Computed values

Task: estimate the optB88-vdW result for tetragonal LiPN2 in I-42d, No. 122 ((001) biaxial strain, ε = -0.5%).
Answer: hole effective mass (harmonic mean over directions) 1.308 m0, strain energy 0.269 meV/atom and mean in-plane stress (negative in compression) -0.800 GPa

Q: What does PBE+D3(BJ) give for rhombohedral Bi2Sb2S3Te3 in R3m, No. 160 ((001) biaxial strain, ε = +3%)?
A: The volume per atom is 29 A^3/atom.

Q: What does DFT (PBEsol) give for monoclinic SnGe7 in Cm, No. 8 ((001) biaxial strain, ε = -2%)?
A: The density of states within about 0.2 eV of the Fermi energy is 0.034 states/eV per atom, the strain energy is 8.201 meV/atom and the mean in-plane stress (negative in compression) is -2.665 GPa.

Q: What does PET-OMat-S (machine-learned potential) give for trigonal Hf4ZrTa5Si6 in P3, No. 143 ((0001) biaxial strain, ε = +2.4%)?
A: The volume per atom is 18 A^3/atom.

Q: What does r2SCAN+D3(BJ) give for rhombohedral AgAlSSe in R3m, No. 160 ((0001) biaxial strain, ε = +1.5%)?
A: The lowest optical phonon frequency at Γ (imaginary shown as negative) is 43.80 cm^-1.

Task: estimate the hybrid DFT (HSE06) result for monoclinic SnSiO4 in P2, No. 3 ((100) biaxial strain, ε = -0.8%).
Answer: computed band gap E_g 4.0 eV

Task: estimate the PBE+U result for rhombohedral Na2Cr3TaO8 in R-3m, No. 166.
Answer: net magnetization 0.6 μ_B/atom

Q: What does DFT (PBE) give for tetragonal Hf3NbO8 in I-42m, No. 121 (-1% uniaxial deformation along [001])?
A: The mean strain normal to the load axis is 0.108 %.

Q: What does PET-OMat-S (machine-learned potential) give for rhombohedral FeCoO3 in R-3, No. 148?
A: The volume per atom is 10 A^3/atom.

Q: What does DFT (LDA) give for monoclinic SnSi7 in P21/m, No. 11 (+1.6% uniaxial deformation along [001])?
A: The density of states within about 0.4 eV of the Fermi energy is 0.132 states/eV per atom, the strain energy is 2.117 meV/atom and the uniaxial stress (+ tensile, − compressive) is 2.027 GPa.

Task: estimate the DFT (PBE) result for cubic K2CuBiBr6 in Fm-3m, No. 225.
Answer: conduction-band effective mass 0.28 m0

Task: estimate the GFN1-xTB (tight binding) result for monoclinic Ga5Al3P4As4 in Cm, No. 8.
Answer: θ_D from elastic constants 335.5 K

Q: What does MACE-MPA-0 (machine-learned potential) give for orthorhombic HfGeO4 in Cmmm, No. 65 (remark: without LO-TO splitting)?
A: The maximum zone-center phonon frequency (no LO-TO splitting) is 763 cm^-1.

Q: What does DFT (LDA) give for demicheleite-(Cl) (BiSCl) in Pnma (-1.5% uniaxial strain along [010])?
A: The conduction-band effective mass is 0.87 m0.

Q: What does DFT (PBE) give for Pb2Zr2N3F3 in Pmmm?
A: The volume per atom is 15 A^3/atom.

Task: estimate the PBE+D3(BJ) result for rock-salt NaF in Fm-3m, No. 225.
Answer: mean high-frequency relative permittivity 1.871, zero-frequency electronic refractive index (directional average) 1.368 and extraordinary minus ordinary refractive index 0.000
Measurements on it find an electronic permittivity of 1.74 (NaCl structure, square of refractive index) and a refractive index of 1.326 (single crystal, average index).